DFT results

bare W(110), reaction Si(nPr)Cl3 → SiC3H7Cl* + Cl* + Cl* (in which further bonds part too; Si(nPr)Cl3 = trichloro(propyl)silane), 1.13 nm² cell by r²SCAN+rVV10 -> Bader charge of the reacting W atom at the transition state 0.09 e, Bader charge of the reacting Si atom at the transition state 2.80 e, Bader charge of the reacting Cl atom at the transition state -0.79 e